DFT results

formula	space group	system	theory	remark	result	experimental value
trigonal WGaLaO6	P312	-	hybrid DFT (HSE06)	-	calculated smallest direct gap 4.376 eV	-
cubic ScCaRaPO6	F-43m	-	DFT-PBEsol	-	volume 11.6 Å³ per atom	-
tetragonal ordered Ta3W0.5Mo0.5	I4/mmm	under biaxial strain of -0.5% in the (110) plane	PET-OMAD-S (machine-learned potential)	-	volume 17.0 Å³ per atom	-
trigonal GaIn5Sb5As	P3m1	-	vdW-DF2	-	volume 37.7 Å³ per atom	-
rhombohedral V2Se3SH2	R3m	-	rev-vdW-DF2	-	energy of formation -0.61 eV per atom	-
rhombohedral Sn3In2Ag3	R-3m	-	DFT (r2SCAN)	doubtful: the k-mesh, or the interpolation on it, may be too coarse	lattice constant a 6.951 Å; lattice constant c 13.28 Å; mean distance to the nearest neighbour 2.987 Å	-
orthorhombic AgAuLa2Mg4	Amm2	-	DFT (r2SCAN)	-	calculated band gap 0.00 eV	-
U3O8	Cmmm	started as C222	OFR2	doubtful: it includes the strain energy of another functional's geometry	energy of formation -3.27 eV per atom	U3O8 (Amm2): formation enthalpy -854.4 kcal/mol (298 K, combustion calorimetry)